* CaCrNbO6Sr in No. 7: Boltzmann equation in r2SCAN+U (remark: without scattering by spins) κL,max/κL,min at 600 K from the r²SCAN+U phonon BTE 1.03, lattice thermal conductivity along the least conductive direction at 600 K (BTE, r2SCAN+U) 2.60 W/m·K, κl,avg at T = 600 K from r²SCAN+U 2.65 W/m·K